First-principles data

| Compound | Symmetry | Case | Method | Result |
|---|---|---|---|---|
| SrAuO$_2$ | C2/m | ε_[010] = -1%, uniaxial | r²SCAN0 | calculated band gap E$_g$ 3.9 eV |
| CoAl$_2$ | I4/mmm | - | r²SCAN | bulk modulus B$_0$ 158 GPa |
| HfPd$_6$Al | Amm2 | - | HSE06 | E$_{form}$ -0.9 eV atom⁻¹ |
| MgPbZnSe3 | P63mc | at 6 GPa | HSE06 | calculated band gap E$_g$ 1.5 eV |